* tetragonal ordered PbSe0.5S0.5 (space group P4/mmm, #123), (110) face, 6.1 Å thin film: DFT (PBE) average nearest-neighbor distance 2.741 angstrom, film thickness measured between the outermost atomic centers 2.875 angstrom, smallest interatomic separation 2.675 angstrom
* orthorhombic NbTiB2 (space group Amm2, #38), (010) face, 8.2 Å thin film: DFT (r2SCAN) average nearest-neighbor distance 2.049 angstrom, film thickness measured between the outermost atomic centers 6.488 angstrom, smallest interatomic separation 1.750 angstrom
* monoclinic Sn2HgAu9 (space group C2, #5), (100) face, 8.7 Å thin film: DFT (PBE) average nearest-neighbor distance 2.804 angstrom, film thickness measured between the outermost atomic centers 8.091 angstrom, smallest interatomic separation 2.729 angstrom
* MgTa2O6 (space group P42/mnm), (001) surface, 4.6 Å film: DFT (PBE) average nearest-neighbor distance 1.881 angstrom, film thickness measured between the outermost atomic centers 4.201 angstrom, smallest interatomic separation 1.822 angstrom